Calculated properties

crystal  symmetry  system  method  result
breithauptite (NiSb)  P63/mmc  -  AM05  lowest Γ-point phonon frequency excluding acoustic modes (imaginary reported as negative) 137.6 cm^-1
dicobalt phosphide  Fm-3m, no. 225  -  optB86b-vdW  lowest Γ-point phonon frequency excluding acoustic modes (imaginary reported as negative) 304.4 cm^-1
ordered In0.75Al0.25N  Pm, no. 6  -1.5% biaxial strain in the (001) plane  GFN1-xTB (tight binding)  E(ε) − E(0) 3.289 meV atom⁻¹; mean in-plane stress σ_∥ (positive = tensile) -2.096 GPa
Ba2HfPbO6  P4/mmm  -2.4% uniaxial strain along [001]  r2SCAN+SOC  conduction-band effective mass 0.23 m0